Calculated properties

Q: What does r2SCAN+rVV10 give for initially clean Ir(100) after adsorption of 0.9 F atoms per nm² (1.18 nm² surface cell) (remark: from a provisional projection)?
A: The mean ICOHP of the intact Ir–Ir back bonds before modification, for surface Ir bonded to 1 F of the added atoms is -1.62 eV and the mean ICOHP per intact Ir–Ir back bond in the modified surface, surface Ir carrying 1 added F is -1.48 eV.